Calculations on Ti2Co3Ir2Pt (space group C2/m, #12) with r2SCAN yield a mean separation ⟨d⟩ between iridium and its 12 closest neighbors of 2.641 angstrom and a mean separation ⟨d⟩ between platinum and its 12 closest neighbors of 2.641 angstrom.